Calculated properties

According to RPBE//rev-vdW-DF2, CHCH$_2$CH$_2$C* dissociation to CCH$_2$CH$_2$C* + H* at the (0001) surface of ruthenium (remark: not checked against measurements) has a reaction energy (each species adsorbed separately) of -0.43 eV.
At the optB88-vdW//r2SCAN+rVV10 level, the reaction Hf(MeCp)2Me(OMe) → C14H19HfO* + H* (by C-H scission; Hf(MeCp)2Me(OMe) = methoxo(methyl)bis(methylcyclopentadienyl)hafnium) at a full inhibitor layer of aniline (bound by aniline → C6H6N* + ½ H2; 2.0 per nm²) on clean W(110) (1.48 nm² supercell) (remark: not checked against measurements) shows a transition-state energy (relative to the separated reactants) of -0.30 eV, an activation barrier (from the adsorbed state) of 0.90 eV, a shift of the transition-state energy by the inhibitor (inhibited less uninhibited surface, each at its best site) of 1.94 eV and a reaction energy (from the separated reactants to the adsorbed products) of -0.93 eV.